Hg₈MgS₁₂Zn₃ (space group Fmm2, orthorhombic) / r²SCAN / volume: 23.9 Å³ per atom
copper metavanadate (CuV₂O₆) (space group Cmce, orthorhombic) / r2SCAN+rVV10 / volume: 11.5 Å³ per atom
Al₄C₁₃S₇Zr₁₆ (space group P3m1, trigonal) / r²SCAN / volume: 14.8 Å³ per atom
Co₅Fe₂Na₂Ni₃P₆ (space group P-4m2, tetragonal) / r²SCAN / volume: 12.9 Å³ per atom
Ta5P4 (space group I4/m) / r²SCAN / volume: 17.4 Å³ per atom
Mg14BeAl (space group P4/mmm) / r²SCAN / volume: 21.2 Å³ per atom
zircon-type AmO₄Si / r²SCAN / volume: 12.5 Å³ per atom
In₂PtY (space group Cmcm, orthorhombic) / r²SCAN / volume: 22.0 Å³ per atom